{"compound": "bare GaAs(110) slab", "system": "recoil ejection of As from the surface, kick 25° from the outward normal at a random open azimuth to the As atom, which has 3 As-Ga bonds to the surface and is outermost, 1.35 nm² cell at 0 K, one trajectory after a recoil of 9.215 eV", "method": "r2SCAN molecular dynamics", "force pulling the As atom back toward the surface at 123.11 fs [eV/Å]": 0.94, "force pulling the As atom back toward the surface at 159.6 fs [eV/Å]": 0.33, "force pulling the As atom back toward the surface at 194.37 fs [eV/Å]": 0.14}